Ce1 Ga8 Rb1 (No. 65) / r2SCAN meta-GGA / ΔHf: -0.33 eV atom⁻¹